First-principles data

We ran DFT (r2SCAN) on an O atom (bonded to 1 In and 2 Ga; to 2 In and 2 Ga without the defect; 2.29 Å from the defect) at an O vacancy holding one H (charge +1; as H on metal; the missing O was bonded to 2 In and 2 Ga; nearest metals Ga at 1.9 Å, Ga at 2.4 Å, In at 2.4 Å, In at 2.8 Å and In at 3.4 Å) in In-Ga-Zn oxide (amorphous, 2:3:1 metal atomic ratio) (remark: not checked against measurements; a learned potential made the glass; without the cell's charged background, about 0.2 eV higher per unit of positive charge; with the core hole its sign may differ) and found that its ΔE_B(O 1s, initial state) with respect to the pristine-film O average is -0.30 eV and its initial-state chemical shift of the O 1s XPS binding energy from the same atom's defect-free value is 0.17 eV.

When an O atom (bonded to 2 Ga and 1 Zn; 2.70 Å from the defect) at an O vacancy (charge 0; the missing O was bonded to 2 Ga and 1 Zn; nearest metals Ga at 1.2 Å, Ga at 1.6 Å, Zn at 2.1 Å, Zn at 2.8 Å and Ga at 3.2 Å) in non-crystalline Ga-Zn oxide of metal composition Ga:Zn = 1:1 is calculated with DFT (r2SCAN) (remark: not checked against measurements; a learned potential made the glass; with the core hole its sign may differ), the ΔE_B(O 1s, initial state) with respect to the pristine-film O average is -0.05 eV and the initial-state chemical shift of the O 1s XPS binding energy from the same atom's defect-free value is -0.12 eV.